* ordered Mg0.5Zn0.5Se (No. 8), -1.2% axial strain in the [001] direction: GGA-PBE hole mass (harmonic mean over directions) 0.419 m_e, energy relative to the unstrained cell 0.559 meV/atom, uniaxial stress, positive in tension -0.587 GPa
* AlGaIn2S6 (No. 187), at 2 gigapascals: GGA-PBEsol hole mass (harmonic mean over directions) 0.784 m_e
* GaInO3 (No. 8): GGA-PBEsol hole mass (harmonic mean over directions) 1.880 m_e
* HfAl2SrO6 (No. 155): SCAN (remark: doubtful) hole mass (harmonic mean over directions) 1.943 m_e
* ordered Sc0.75In0.25N (No. 65): GGA-PBE hole mass (harmonic mean over directions) 0.440 m_e
* Na2GeO3 (Cmc21), at 5 GPa: AM05 hole mass (harmonic mean over directions) 3.195 m_e
* RbCs2F3 (No. 139): GGA-PBE hole mass (harmonic mean over directions) 2.113 m_e, shear modulus (Hill average) 10.28 GPa, Young's modulus (Hill average) 26.59 GPa, elastic constant C11 34.83 GPa, elastic constant C12 17.49 GPa
* Zn2HgCdS4 (No. 156), at 2 gigapascals: r2SCAN+D3(BJ) hole mass (harmonic mean over directions) 0.407 m_e